Crystal & Symmetry & System & Functional & Vertical relaxation of surface scandium (negative towards the centre of the slab) [angstrom] \\
\hline
C$_{4}$Sc$_{3}$(100) & P4/mnc & Sc (out of Sc3C3) termination above C (out of ScC3), 2 Sc, ScC2 (out of ScC3), 2 C, Sc2C3 (out of Sc3C3), C4Sc3 and Sc3C3 & r2SCAN & -0.21 \\